Computed values

ordered Ga$_{0.75}$Al$_{0.25}$P$_{0.25}$As$_{0.75}$ (#38)
functional: DFT (LDA)
volume: 21.6 Å³/atom

ordered Sc$_{0.25}$Ga$_{0.25}$Al$_{0.5}$N (#6)
functional: PET-MAD-S 1.6 (machine-learned potential)
volume: 11.6 Å³/atom